NO on S's site in free-standing monolayer 2H-MoS2 | HSE06 (remark: the same atoms are lower as another defect; not checked against measurements) | formation energy when neutral (from N2 gas, O2 gas and α-S): 1.79 eV